Computed values

LDA run on Li₃Tl (space group Fm3̄m), at 3 GPa finished: calculated bandgap = 0.00 eV
PBEsol run on BaMg₂SbBi (space group P3m1) finished: calculated bandgap = 0.74 eV
DD-PBE0 run on K₃RbCl₄ (space group Cmmm) finished: calculated bandgap = 8.76 eV
BLYP run on BaSrF₂ (space group R3̄m), +1.5% biaxial strain in the (0001) plane finished: calculated bandgap = 0.00 eV
WC run on Rb₂CuAuO₄ (space group Amm2) finished: calculated bandgap = 0.61 eV
LAK run on Y₂Ir₂Cu (space group Immm), on the lattice of Y2Ir2Ag finished: calculated bandgap = 0.00 eV
PBEsol run on LaPt4Zn (space group P-6m2) finished: calculated bandgap = 0.00 eV
PBEsol0 run on InAl₂As₃ (space group Imm2) finished: calculated bandgap = 2.44 eV